Calculations on Ga substituting for Co (next to 4 Co, 4 Pd and 4 Pt) in Co4Pt3Pd (P4/mmm) (6.25% Ga) with GGA-PBEsol yield a density of states N(E) averaged over approximately E$_F$ ± 0.4 eV of 1.171 states/eV per atom, a spin polarisation in the vicinity of the Fermi level of -59.14 %, a net spin magnetization integrated over the cell of 33.34 μ_B and a largest single-site spin moment (m$_{max}$) of 1.919 μ_B.
With LDA, we obtain for the (100) surface of CuBiS2 (Fdd2) (5.7 Å film) a calculated band gap of 0.00 eV. When bulk CuBiS2 (Pnma) is measured, the band gap is 1.65 eV (approximate value).
With HSE06, we obtain for a neutral Cu-site vacancy (V$_{\mathrm{Cu}}$) (site 1 of 2) in TiCu$_3$S$_4$ (I-42m) (32-atom cell) a density of states N(E) averaged over approximately E$_F$ ± 0.4 eV of 0.603 states/eV per atom.
With optB88-vdW, we obtain for the (101) surface plane of Ca$_5$PdAg$_4$ (P4/mmm) (7.1 Å film) (remark: doubtful: it includes the strain energy of another functional's geometry) a surface energy σ of 0.84 J/m2.
Calculations on a W-for-vanadium substitution (W$_{\mathrm{V}}$) in TaNb$_2$VN$_4$ (P-6m2) (1 in 4) with r²SCAN yield a lattice parameter along the a axis of 2.909 angstrom, a unit-cell parameter c of 11.33 angstrom, a doped-site bond distance d$_{avg}$, averaged over the 6 nearest neighbours of 2.134 angstrom and a change in cell volume per atom of 0.806 %.
Calculations on the (100) surface plane of KCeSe$_4$ (P4/nbm) (12.5 Å film) with HSE06 yield a total magnetic moment per atom of 0.17 μB per atom.
Calculations on Li substituting for Zn in Ru2ZnAl3 (P4/mmm) (1 in 4) with r²SCAN yield a lattice parameter along the a axis of 3.093 angstrom, a unit-cell parameter c of 8.570 angstrom, a doped-site bond distance d$_{avg}$, averaged over the 10 nearest neighbours of 2.695 angstrom and a change in cell volume per atom of -0.075 %.
With r²SCAN+rVV10, we obtain for the (001) surface plane of Cu$_3$ZnAl$_2$ (Imma) (18.8 Å film) (remark: doubtful: it includes the strain energy of another functional's geometry) a surface energy σ of 1.34 J/m2.
With HSEsol, we obtain for Cs$_4$HF$_2$Br (Pmmm) (remark: doubtful: it includes the strain energy of another functional's geometry) an enthalpy of mixing ΔH$_{mix}$ from the Pmmm end members Cs$_4$H$_3$Br and Cs$_4$F$_3$Br of 19.79 meV/atom.
With GGA-PBEsol, we obtain for SrZn$_3$ (Pmmn) an E$_{form}$ of -0.19 eV/atom.
Calculations on the (311) surface plane of Ag$_3$Te (Pm-3m) (7.7 Å film) with GGA-PBEsol yield a valence band maximum below the vacuum level of 5.04 eV.
Calculations on Ti$_3$Pt$_2$NiGe$_3$ (P3m1) with N12-SX yield a calculated band gap of 1.26 eV.
With HLE17, we obtain for the (110) surface of Ti3W2Zn (P4/mmm) (9.0 Å film) a WF of 4.76 eV.
With GGA-PBEsol, we obtain for the (001) surface plane of orthorhombic gadolinium manganite (10.6 Å film) (remark: not the ground state) a largest single-site spin moment (m$_{max}$) of 6.878 μ_B.
Calculations on a neutral Cu-site vacancy (V$_{\mathrm{Cu}}$) in BaCuN (P4$_2$/mmc) (24-atom cell, from the pure elements) with GGA-PBEsol yield a formation enthalpy of 1.06 eV.
Calculations on the (010) surface plane of AgOF (C2/m) (9.6 Å film) with LDA yield a valence band maximum below the vacuum level of 5.97 eV.